{"formula": "tetragonal FeRh2Cu", "sg": "P4/mmm", "xc": "r²SCAN", "largest spin moment within a sphere [μB]": 3.39}
{"formula": "tetragonal Y4CuAg", "sg": "P4/mmm", "xc": "r²SCAN", "largest spin moment within a sphere [μB]": 0.23}
{"formula": "orthorhombic Fe2Pt5Ga", "sg": "Pbam", "xc": "r²SCAN", "largest spin moment within a sphere [μB]": 3.47, "best other order less best altermagnet [meV per magnetic atom]": -31}
{"formula": "monoclinic Mn2HfF8", "sg": "C2/m", "xc": "r²SCAN+U", "largest spin moment within a sphere [μB]": 4.25}
{"formula": "monoclinic Mn2Te3O8", "sg": "C2/c", "xc": "r²SCAN+U", "largest spin moment within a sphere [μB]": 4.17, "best other order less best altermagnet [meV per magnetic atom]": -2.4}
{"formula": "trigonal FeGeSbO6", "sg": "P-31c", "xc": "r²SCAN+U", "largest spin moment within a sphere [μB]": 4.10, "mean spin splitting in the top 1 eV of filled states [eV]": 0.014, "mean spin splitting in the bottom 1 eV of empty states [eV]": 0.002, "best other order less best altermagnet [meV per magnetic atom]": 7.3}
{"formula": "tetragonal TiV2Pt", "sg": "P4_2/mmc", "xc": "r²SCAN", "largest spin moment within a sphere [μB]": 0.80}
{"formula": "CuCrZrS4", "sg": "Imma", "xc": "r²SCAN", "largest spin moment within a sphere [μB]": 2.76, "best other order less best altermagnet [meV per magnetic atom]": -26}
{"formula": "La3CoSn3", "sg": "C2/m", "xc": "r²SCAN", "largest spin moment within a sphere [μB]": 1.83}
{"formula": "orthorhombic ZrTaFe", "sg": "Imma", "xc": "r²SCAN", "largest spin moment within a sphere [μB]": 2.13, "best other order less best altermagnet [meV per magnetic atom]": -271}
{"formula": "orthorhombic TlMnZrF7", "sg": "Cmcm", "xc": "r²SCAN+U", "largest spin moment within a sphere [μB]": 4.30}
{"formula": "Ti4Pd3Al2", "sg": "C2/m", "xc": "r²SCAN", "largest spin moment within a sphere [μB]": 0.71}
{"formula": "monoclinic CrO(PO4)", "sg": "Cc", "xc": "r²SCAN+U", "largest spin moment within a sphere [μB]": 0.82, "best other order less best altermagnet [meV per magnetic atom]": -3.8}
{"formula": "rhombohedral Bi2MnTiO6", "sg": "R3", "xc": "r²SCAN+U", "largest spin moment within a sphere [μB]": 4.13}
{"formula": "monoclinic Y2In3PuTe6", "sg": "C2/m", "xc": "r²SCAN+rVV10", "largest spin moment within a sphere [μB]": 5.04}
{"formula": "Ra2VS4", "sg": "P21/m", "xc": "r²SCAN+rVV10", "largest spin moment within a sphere [μB]": 0.85}
{"formula": "V2FePd", "sg": "P4/mmm", "xc": "r²SCAN", "largest spin moment within a sphere [μB]": 1.44}
{"formula": "orthorhombic UMoB4", "sg": "Pbam", "xc": "r²SCAN", "largest spin moment within a sphere [μB]": 1.46, "best other order less best altermagnet [meV per magnetic atom]": -33}
{"formula": "tetragonal niobium tetrafluoride", "sg": "I4/mmm", "xc": "r²SCAN+rVV10", "largest spin moment within a sphere [μB]": 0.41}
{"formula": "triclinic CaCo3(CO3)4", "sg": "P1", "xc": "r²SCAN+U", "largest spin moment within a sphere [μB]": 2.63}
{"formula": "orthorhombic MnTaTe5", "sg": "Cmcm", "xc": "r²SCAN+rVV10", "largest spin moment within a sphere [μB]": 3.57, "best other order less best altermagnet [meV per magnetic atom]": -5.9}
{"formula": "rhombohedral NiHfF6", "sg": "R-3", "xc": "r²SCAN+U", "largest spin moment within a sphere [μB]": 1.77}
{"formula": "monoclinic Ba2MnI6", "sg": "P2_1/c", "xc": "r²SCAN+U+rVV10", "largest spin moment within a sphere [μB]": 4.61, "mean spin splitting in the top 1 eV of filled states [eV]": 0.017, "mean spin splitting in the bottom 1 eV of empty states [eV]": 0.015, "best other order less best altermagnet [meV per magnetic atom]": 0.3}
{"formula": "CrPd2Ag", "sg": "P4/mmm", "xc": "r²SCAN", "largest spin moment within a sphere [μB]": 3.65}